According to PBEsol on r2SCAN geometries, the model's 2 Zr atoms bonded to five O in the monoclinic ZrO2(010) in a stack of (010)-oriented monoclinic ZrO2 between two (001)-oriented TiN electrodes (remark: atoms' shifts narrowly missed their lab check; one small model of the interface; the stack has a lower, rebuilt form; the stack's own moments are left out; the shift's zero is unsure by a few tenths of an eV) has a mean initial-state Zr 3d binding-energy shift (relative to the mean line 3 to 5.5 Å from the metal in the monoclinic ZrO2(010)) of -0.27 eV, a lowest initial-state Zr 3d binding-energy shift (relative to the mean line 3 to 5.5 Å from the metal in the monoclinic ZrO2(010)) of -0.33 eV and a highest initial-state Zr 3d binding-energy shift (relative to the mean line 3 to 5.5 Å from the metal in the monoclinic ZrO2(010)) of -0.22 eV.